First-principles data

reaction MoH2Cp2(g) + 3 SiH2I2(g) → MoSi2(s) + SiI2(g) + 5 C2H2(g) + 2 H2(g) + 4 HI(g) by rev-vdW-DF2 (remark: this method missed its lab check, putting depositions too far uphill) -> electronic reaction energy 12.83 eV, reaction free energy with each gas at 1 bar (200 °C) 6.49 eV, reaction free energy with each gas at 1 bar (300 °C) 5.32 eV, reaction free energy with each gas at 1 bar (400 °C) 4.14 eV
the reaction TiI4(g) + 6 SiH2Cl2(g) → TiSi2(s) + 4 SiHCl3(g) + 2 H2(g) + 4 HI(g) by rev-vdW-DF2 (remark: this method missed its lab check, putting depositions too far uphill) -> electronic reaction energy 2.27 eV, reaction free energy with each gas at 1 bar (200 °C) 0.64 eV, reaction free energy with each gas at 1 bar (300 °C) 0.35 eV, reaction free energy with each gas at 1 bar (400 °C) 0.06 eV